{"formula": "V3Ni6ZnGa2", "sg": "P-3m1", "xc": "r²SCAN", "remark": "the magnetic order is undecided", "magnetic moment per atom [μB per atom]": 0.0}
{"formula": "In3SbS4", "sg": "P2_1/m", "xc": "r²SCAN", "magnetic moment per atom [μB per atom]": 0.0}
{"formula": "Ti2TaS5", "sg": "C2/m", "xc": "r2SCAN+rVV10", "magnetic moment per atom [μB per atom]": 0.0}
{"formula": "Fe2O3", "sg": "Imma", "xc": "HSE", "magnetic moment per atom [μB per atom]": 0.5, "observed": "Fe2O3 (γ): saturation moment per atom 0.46 μB (0 K)"}
{"formula": "rock salt SnSb", "xc": "r2SCAN+rVV10", "magnetic moment per atom [μB per atom]": 0.0}
{"formula": "CoMoF5", "sg": "I-4", "xc": "r2SCAN+U", "magnetic moment per atom [μB per atom]": 0.0}
{"formula": "FeCrN2", "sg": "I-42d", "xc": "r²SCAN", "magnetic moment per atom [μB per atom]": 0.5}
{"formula": "Pd2O(SO4)", "sg": "I-42d", "xc": "r2SCAN+rVV10", "magnetic moment per atom [μB per atom]": 0.0}
{"formula": "ScAgC", "sg": "I4mm", "xc": "r²SCAN", "magnetic moment per atom [μB per atom]": 0.0}
{"formula": "BiSb", "sg": "C2/m", "xc": "r2SCAN+rVV10", "magnetic moment per atom [μB per atom]": 0.0}
{"formula": "BaMoO3F2", "sg": "P-1", "xc": "HSE", "magnetic moment per atom [μB per atom]": 0.0}
{"formula": "SiI2", "sg": "R-3", "xc": "r²SCAN", "magnetic moment per atom [μB per atom]": 0.0}